formula; symmetry; theory; remark; surface energy [J/m2]
Li2TiTeO6(1 0 2) surface; #34; r2SCAN; may be polar; 1.16
HoCd4(1 0 5) surface; #74; r2SCAN; -; 0.80